Simulation summary

the Σ17 STGB with boundary plane (334) and tilt axis [1$\bar{1}$0] in cubic-diamond Si was studied in DFT (r2SCAN) (remark: not checked against measurements; may depend on the cell's size), where its E$_{GB}$ equals 0.638 J/m^2 and its ΔV/A equals 0.27 Å.
the Σ25 (710)[001] symmetric tilt grain boundary in fcc Al was studied in DFT-PBEsol (remark: the same calculation in r2SCAN missed its lab check), where its E$_{GB}$ equals 0.531 J/m^2.
the asymmetric 33.6° grain boundary (-2 -13 5)/(-3 -3 2) (Σ33) in L12 Al3Sc was studied in DFT (r2SCAN) (remark: not checked against measurements; a lower structure may exist), where its E$_{GB}$ equals 1.21 J/m^2.
the Σ27 (552)[1-10] symmetric tilt grain boundary in bcc W was studied in DFT-PBEsol (remark: the same calculation in r2SCAN missed its lab check), where its E$_{GB}$ equals 2.734 J/m^2.
Within DFT-PBEsol, the symmetric Σ19 [1$\bar{1}$0] (331) tilt boundary of BCC tantalum (remark: the same calculation in r2SCAN missed its lab check; may depend on the cell's size) is found to have an E$_{GB}$ of 1.384 J/m^2.
Within DFT (r2SCAN), the Σ5 (110)/(7-10)[001] asymmetric tilt grain boundary in rock-salt TiN (remark: not checked against measurements) is found to have an E$_{GB}$ of 2.018 J/m^2 and a ΔV/A of 0.86 Å.
Within RPBE, the (557) grain boundary (Σ = 99, symmetric tilt about [1$\bar{1}$0]) in f.c.c. rhodium (remark: the same calculation in r2SCAN missed its lab check) is found to have an E$_{GB}$ of 1.086 J/m^2.
the (103)[010] symmetrical tilt grain boundary in C11b WSi$_2$ was studied in DFT (r2SCAN) (remark: not checked against measurements), where its E$_{GB}$ equals 0.890 J/m^2 and its ΔV/A equals 0.02 Å.
an asymmetric tilt grain boundary in fcc Cu with tilt axis [111], θ = 8.9° and GB planes (0 1 $\bar{1}$)/(1 5 $\bar{6}$) was studied in RPBE (remark: not checked against measurements; a lower structure may exist; may depend on the cell's size), where its E$_{GB}$ equals 0.44 J/m^2.
Within RPBE, the asymmetric ($\bar{7}$ $\bar{4}$ 5)/(1 $\bar{2}$ 1) interface between θ-CuAl$_2$ grains misoriented by 90° (remark: not checked against measurements) is found to have an E$_{GB}$ of 0.38 J/m^2.
Within RPBE, the asymmetric 10.9° tilt grain boundary about [0001], (1 -2 1 0)/(1 -3 2 0) in hcp Ru (remark: not checked against measurements; a lower structure may exist) is found to have an E$_{GB}$ of 1.41 J/m^2.
the asymmetric 22.6° grain boundary (13 -11 3)/(7 13 -9) (Σ13) in CsCl-type RuAl was studied in DFT-PBEsol (remark: not checked against measurements), where its E$_{GB}$ equals 1.55 J/m^2.
the asymmetric 48.9° grain boundary (1 -4 0)/(-10 -2 7) (Σ51) in CsCl-type RhAl was studied in DFT (r2SCAN) (remark: not checked against measurements), where its E$_{GB}$ equals 1.84 J/m^2.
Within RPBE, the Σ51 (117)[1-10] symmetric tilt grain boundary in bcc Mo (remark: the same calculation in r2SCAN missed its lab check) is found to have an E$_{GB}$ of 1.895 J/m^2.
Within RPBE, the Σ49 (9-14)[11-2] symmetric tilt grain boundary in bcc Nb (remark: the same calculation in r2SCAN missed its lab check; a lower structure may exist; may depend on the cell's size) is found to have an E$_{GB}$ of 1.280 J/m^2.
the [11$\bar{2}$]-axis Σ29(423) STGB in fcc-Ag was studied in DFT-PBEsol (remark: the same calculation in r2SCAN missed its lab check), where its E$_{GB}$ equals 0.649 J/m^2.
the (11-26)[1-100] symmetric tilt grain boundary in hcp Os was studied in RPBE (remark: the same calculation in r2SCAN missed its lab check), where its E$_{GB}$ equals 2.203 J/m^2.
Within DFT (r2SCAN), the Σ29 (423)[11-2] symmetric tilt grain boundary in diamond-cubic Ge (remark: not checked against measurements; a lower structure may exist; may depend on the cell's size) is found to have an E$_{GB}$ of 0.682 J/m^2 and a ΔV/A of 0.12 Å.
the Σ7 (21-30) twin boundary in WC-type MoP was studied in DFT (r2SCAN) (remark: not checked against measurements), where its E$_{GB}$ equals 1.171 J/m^2 and its ΔV/A equals 0.14 Å.
the (313) twin boundary in C54 TiSi2 (with a the shortest axis and c the longest) was studied in DFT-PBEsol (remark: not checked against measurements), where its E$_{GB}$ equals 1.441 J/m^2.
the Σ17 (223)[1-10] symmetric tilt grain boundary in fcc Ir was studied in RPBE (remark: the same calculation in r2SCAN missed its lab check), where its E$_{GB}$ equals 1.282 J/m^2.
Within DFT (r2SCAN), the Σ21 (541)[-111] symmetric tilt grain boundary in CsCl-type NiAl (remark: not checked against measurements) is found to have an E$_{GB}$ of 1.245 J/m^2 and a ΔV/A of 0.21 Å.
the Σ17 (223)[1-10] symmetric tilt grain boundary in rock-salt HfN was studied in DFT (r2SCAN) (remark: not checked against measurements; a lower structure may exist), where its E$_{GB}$ equals 1.538 J/m^2 and its ΔV/A equals 0.47 Å.
Within DFT (r2SCAN), the Σ43 (335)[1-10] symmetric tilt grain boundary in fcc Au (remark: this method missed its lab check; a lower structure may exist) is found to have an E$_{GB}$ of 0.295 J/m^2 and a ΔV/A of 0.25 Å.